DFT results

We ran r²SCAN+rVV10//rev-vdW-DF2 on the reaction Rh(CH2CHCHCH2)(Cp)* → Rh(CH2CHCHCH2)* + (Cp)* on Rh(111) precovered with 7.6 CO per nm² (1.57 nm² cell) (remark: the same calculation in rev-vdW-DF2 missed its lab check on clean surfaces' barriers; an adsorbate's ring lies on the surface, and has nearly left its metal; the slab's lower magnetic state isn't used) and found that its activation energy (E$_a$) relative to the adsorbed reactant state is 0.13 eV.
We ran HSE06 on an O atom (bonded to 2 Si at 1.61 to 1.62 Å with an angle of 163°; 2.7 Å from the defect's centre; 0.6 Å into the amorphous Si4O5N2 from the interface) at a regular Si-Si bond with added O (charge 0; 0.9 Å into the Si from the interface) in a stack of Si$_4$O$_5$N$_2$ layer on the (001) surface of silicon (remark: one small model of the interface) and found that its net charge on O from ground-state IAO population analysis is -0.91 e.
When the splitting of surface-bound HCOOH into surface-bound CHOH and one O adatom on Ru(10-15) with C6H5C2H5 preadsorbed at an areal density of 1.8 nm⁻² (1.69 nm² cell, PhEt: ethylbenzene) is calculated with RPBE//rev-vdW-DF2 (remark: an adsorbed state may be short-lived), the activation energy (E$_a$) relative to the adsorbed reactant state is 0.91 eV.
We ran HSE06 on r²SCAN+rVV10 geometries on NbOI$_2$-structured monolayer TaOI$_2$ (structural relaxation initialized in a polar state) (remark: not checked against measurements; it has no polar well) and found that its calculated band gap is 1.82 eV.
We ran HSE06 on Sn on Si's site next to interstitial O in alpha-quartz SiO2 (P3221) (in its lowest form at each charge) (remark: not checked against measurements) and found that its charge-state +1 relaxation volume, Fermi level pinned to the valence band edge is 22.7 Å^3 and its V$_{rel}$ (q = +1, E$_F$ = CBM) is 39.5 Å^3.
When the Zr–Zn complex (Zr$_{Al}$–Zn$_{Al}$) in alpha-aluminum oxide (charge -1, spin 1/2, about C1 symmetry, nucleus: Zr with 6 O at 1.96 to 2.23 Å, part of the defect and with the most spin) is calculated with PBEsol on HSE06 geometries (remark: not checked against measurements), the C$_Q$(⁹¹Zr) is -39.5 MHz.
When the H–La complex (H$_{i}$–La$_{Hf}$) in polar orthorhombic hafnia (Pca2$_1$) (charge -1, spin 1/2, about C1 symmetry, nucleus: Hf with 7 O at 2.02 to 2.26 Å, 4.28 Å from the atom with the most spin) is calculated with HSE06 (remark: this charge is never the stable one; the electron may be partly the host's own; the isotropic part lacks core polarization), the ¹⁷⁷Hf principal hyperfine coupling constant (smallest in magnitude) is 17.3 MHz, the intermediate-magnitude principal value of the ¹⁷⁷Hf hyperfine tensor is 17.6 MHz and the ¹⁷⁷Hf HFC principal value A$_{ii}$ (greatest in magnitude) is 20.9 MHz.
When the vacancy–C complex (Va$_{B}$–C$_{B}$) in c-boron nitride (charge +1, spin 3/2, about Cs symmetry, nucleus: B with 4 N at 1.53 to 1.58 Å, 1.53 Å from the atom with the most spin) is calculated with PBEsol on HSE06 geometries, the isotropic ¹¹B hyperfine coupling constant is -4.79 MHz, the dipolar hyperfine coupling T of ¹¹B (A∥ = a$_{iso}$ + 2T) is 0.95 MHz, the nuclear quadrupole coupling constant of ¹¹B is 0.33 MHz and the Voronoi spin population of the atom is 0.002 electrons.
When a single Ir adatom at an A step (with a square microfacet) of Ni(111) is calculated with transition-state theory on RPBE (remark: the same calculation in r2SCAN+rVV10 missed its lab check on barriers), the rate constant k(25 °C) per path for hops along the step's lower edge is 77 s⁻¹, the rate constant k(100 °C) per path for hops along the step's lower edge is 10000 s⁻¹, the rate constant k(250 °C) per path for hops along the step's lower edge is 2.7e+06 s⁻¹ and the rate constant k(400 °C) per path for hops along the step's lower edge is 6e+07 s⁻¹.
When the reaction Pb* + 2 F* + SiI4(g) → Pb vacancy + PbFI(g) + SiFI3(g) at a top Pb atom (originally bonded to 7 F) on β-PbF$_2$ (111) surface (surface unit cell of 1.35 nm²) is calculated with ωB97M-V//r²SCAN+rVV10 (remark: r2SCAN+rVV10 missed its lab check on which materials etch; may include a rearrangement of the surface; the vacancy's form may be peculiar to r2SCAN+rVV10), the net reaction energy per atom removed is 1.69 eV.
When the N–F complex (N$_{O}$–F$_{O}$) in anatase (titanium dioxide) (charge +1, spin 1/2, about Cs symmetry, nucleus: Ti with 4 O at 1.81 to 1.98 Å, 1 N at 2.05 Å and 1 F at 2.12 Å, 2.05 Å from the atom with the most spin) is calculated with r²SCAN on HSE06 geometries (remark: this charge is never the stable one; in a test radical the isotropic part was over 25% off the all-electron value), the ⁴⁷Ti Fermi contact term a$_{iso}$ is 6.59 MHz and the dipolar hyperfine constant T for ⁴⁷Ti (A∥ = a$_{iso}$ + 2T) is 0.42 MHz.
We ran B3LYP-D4/C-PCM on the first transition state in the aqueous cleavage of the Si-O bond of Si(OSiH3)2(O⁻)-OSiH3 (a cluster model of SiO2 in an alkali) by HF2⁻ (3 further explicit waters, etchant at 1 mol/L, associative path; at this point: Si-F forms) (remark: continuum solvation is poor at so high a charge) and found that its r(Si–O_leaving) is 1.645 Å, its magnitude of the imaginary vibrational frequency is 144 1/cm, its length of the partially formed Si-F bond is 2.184 Å and its angle between the incoming and leaving groups at the reaction center is 81 degrees.